DFT results

transition-state theory on r2SCAN+rVV10 predicts that Ni/Pt(100), single adatom at a close-packed step (remark: this method missed its lab check on barriers) has a rate per path of hopping on the terrace (25 °C) of 0.00030 s⁻¹, a rate per path of hopping on the terrace (100 °C) of 0.52 s⁻¹, a rate per path of hopping on the terrace (250 °C) of 2600 s⁻¹ and a rate per path of hopping on the terrace (400 °C) of 290000 s⁻¹.
transition-state theory on PBEsol with r2SCAN+rVV10's prefactor predicts that a single Fe adatom at a B step (with a triangular microfacet) of Ag(111) (remark: the same calculation in r2SCAN+rVV10 missed its lab check on barriers; only a scale, as the barrier is under 3 kT) has a rate per path of hopping on the terrace (25 °C) of 1.6e+11 s⁻¹, a rate per path of hopping on the terrace (100 °C) of 2.7e+11 s⁻¹, a rate per path of hopping on the terrace (250 °C) of 4.9e+11 s⁻¹ and a rate per path of hopping on the terrace (400 °C) of 6.7e+11 s⁻¹.